With r2SCAN meta-GGA, we obtain for Ti6CoGa2 in P-62m a shortest Ti–Co distance of 2.40 Å and a shortest Ti–Ga distance of 2.72 Å. With r²SCAN+rVV10, we obtain for Cs3Y2ScS6 in C2/m a shortest Sc–S distance of 2.64 Å, a shortest Y–S distance of 2.75 Å and a shortest Cs–S distance of 3.42 Å. Calculations on NbVW14 in Cmmm with r2SCAN meta-GGA yield a shortest W–W bond length of 2.73 Å, a shortest Nb–W distance of 2.74 Å and a shortest V–W distance of 2.74 Å. With r2SCAN meta-GGA, we obtain for Yb2Pd(BO3)2 in P-1 a shortest B–O distance of 1.37 Å, a shortest Pd–O distance of 2.19 Å and a shortest Yb–O distance of 2.29 Å. With r2SCAN meta-GGA, we obtain for Ag2AlAsS4 in P1 a shortest Al–S distance of 2.17 Å, a shortest As–S distance of 2.29 Å and a shortest Ag–S distance of 2.46 Å. With r2SCAN meta-GGA, we obtain for Y4Rh2IrCu in P4/mmm a shortest Y–Ir distance of 2.96 Å, a shortest Y–Rh distance of 2.96 Å and a shortest Y–Cu distance of 2.98 Å. With r2SCAN meta-GGA, we obtain for Ca2Ag2Ge in C2/c a shortest Ag–Ge distance of 2.76 Å and a shortest Ca–Ag distance of 3.06 Å. With r²SCAN+rVV10, we obtain for C2H8N4O4Se in P-1 a shortest H–N distance of 1.01 Å, a shortest H–O distance of 1.01 Å, a shortest C–O distance of 1.24 Å, a shortest C–N distance of 1.31 Å and a shortest O–Se distance of 1.67 Å. With r²SCAN+rVV10, we obtain for C15H16N2O5 in P2_1 a shortest H–O distance of 0.99 Å, a shortest H–N distance of 1.03 Å, a shortest C–H distance of 1.08 Å, a shortest O–N distance of 1.23 Å, a shortest C–O distance of 1.25 Å and a shortest C–C bond length of 1.38 Å. With r2SCAN meta-GGA, we obtain for ScHf4C3N2 in R-3m a shortest Hf–C distance of 2.26 Å and a shortest Sc–N distance of 2.28 Å. With r2SCAN meta-GGA, we obtain for VFeRuSi in F-43m a shortest Fe–Si distance of 2.51 Å, a shortest V–Fe distance of 2.51 Å and a shortest V–Ru distance of 2.51 Å. With r2SCAN meta-GGA, we obtain for Ba4(HF2)(PF6)3F4 in P-1 a shortest H–F distance of 1.14 Å, a shortest P–F distance of 1.60 Å and a shortest Ba–F distance of 2.53 Å. With r²SCAN+U, we obtain for Li3Mn5Cr3O16 in Cm a shortest Mn–O distance of 1.88 Å, a shortest Li–O distance of 1.91 Å and a shortest Cr–O distance of 1.97 Å. Calculations on Na3Ag3CoCl8 in R-3m with r²SCAN+U yield a shortest Co–Cl distance of 2.49 Å, a shortest Ag–Cl distance of 2.77 Å and a shortest Na–Cl distance of 2.77 Å. With r2SCAN meta-GGA, we obtain for CsPuIrO6 in C2/m a shortest Ir–O distance of 1.88 Å, a shortest Pu–O distance of 1.97 Å and a shortest Cs–O distance of 3.26 Å. Calculations on LiMoO2(PO4) in Pbcn with r2SCAN meta-GGA yield a shortest P–O distance of 1.50 Å, a shortest Mo–O distance of 1.70 Å and a shortest Li–O distance of 1.90 Å.